DFT results

With r2SCAN meta-GGA, we obtain for Mg$_{2}$Pb$_{2}$Se$_{3}$Te (space group P1, triclinic) a hole mass (harmonic mean over directions) of 0.377 m_e. With HSE06 hybrid DFT, we obtain for Ba$_{2}$CaPbSe$_{4}$ (space group P2/m, monoclinic) (remark: doubtful) a hole mass (harmonic mean over directions) of 0.583 m_e.